Calculated properties

When tetragonal Ag2Al (space group P4/nmm, no. 129) is calculated with r2SCAN+SOC (remark: doubtful), the density of states N(E) averaged over approximately EF ± 0.4 eV is 0.351 states/eV per atom.
We ran vdW-DF-C09 on YZrSe3 (space group P-1) and found that its density of states N(E) averaged over approximately EF ± 0.4 eV is 0.473 states/eV per atom.
When tetragonal La2Y4Sn3N2 (space group I-4m2, no. 119) is calculated with SCAN, the density of states N(E) averaged over approximately EF ± 0.4 eV is 0.187 states/eV per atom.
When a lead substitutional on indium (Pb_{In}) in tetragonal Ca2Zn2In (space group P4/mbm, no. 127) (1 in 6) is calculated with optPBE-vdW, the density of states N(E) averaged over approximately EF ± 0.4 eV is 0.604 states/eV per atom.
We ran hybrid DFT (HSE06) on a neutral Ti-on-Hf antisite in HfTiInAl (space group P4mm) (32-atom cell) and found that its density of states N(E) averaged over approximately EF ± 0.4 eV is 0.542 states/eV per atom.
We ran HISS on a silver substitutional on gold (Ag_{Au}) in trigonal Ni2AuSe3 (space group P-3m1, no. 164) (1 in 6) and found that its density of states N(E) averaged over approximately EF ± 0.4 eV is 0.131 states/eV per atom.
We ran DFT (LDA) on a neutral germanium-site vacancy (V_{Ge}) in orthorhombic Si4C3Ge (space group Amm2, no. 38) (32-atom cell) and found that its density of states N(E) averaged over approximately EF ± 0.4 eV is 0.115 states/eV per atom.
We ran DFT (PBEsol) on a neutral boron-site vacancy (V_{B}) (site 3 of 3) in hexagonal CrB2 (space group P6_3/mmc, no. 194) (48-atom cell) and found that its density of states N(E) averaged over approximately EF ± 0.4 eV is 0.435 states/eV per atom, its degree of spin polarisation around EF is -0.43 % and its maximum site-projected spin moment is 0.526 μ_B.